Computed values

a free-standing (100) film of 6 cation layers cut from monoclinic (P21/c) HfO2 (with 2 HCl taken up on each face per 27 Å² cell) was studied in one-shot HSE06 on r2SCAN+rVV10 orbitals and geometries (remark: not checked against measurements; sensitive to the arrangement of H; the k-mesh can miss a band edge), where its ionization energy averaged over both surfaces equals 8.58 eV, its electron affinity averaged over both surfaces equals 3.45 eV and its calculated E_gap (counting any surface states) equals 5.13 eV.

Within one-shot HSE06 on r2SCAN+rVV10 orbitals and geometries, an unsupported (110) nanosheet comprising 7 cationic layers of m-Hf₀.₅Zr₀.₅O₂ (P21/c) (layered order with Hf and Zr each on every other plane, no surface passivation) (remark: not checked against measurements; the k-mesh can miss a band edge) is found to have an ionization energy of the surface with the higher vacuum level of 6.52 eV, a surface ionization potential on the side where the vacuum level lies lower of 6.38 eV, an electron affinity referenced to the higher of the slab's two vacuum levels of 1.58 eV, an electron affinity of the surface with the lower vacuum level of 1.44 eV and a calculated E_gap (counting any surface states) of 4.94 eV.

a freestanding (011)-oriented ZrO₂ thin film 8 cation layers thick, cut from the ferroelectric orthorhombic Pca2_1 phase (polar axis along c, 2 O per surface replaced by 2 F each, per 38 Å² cell) was studied in one-shot HSE06 on r2SCAN+rVV10 orbitals and geometries (remark: not checked against measurements; it may have no barrier to the lower form; only metastable; the k-mesh can miss a band edge), where its ionization energy (IE) of the surface toward which the polarization points equals 9.09 eV, its IP (P⁻ surface) equals 10.55 eV, its electron affinity (EA) on the face with positive polarisation charge equals 4.39 eV, its electron affinity (negative polarization face) equals 5.85 eV and its calculated E_gap (counting any surface states) equals 4.70 eV.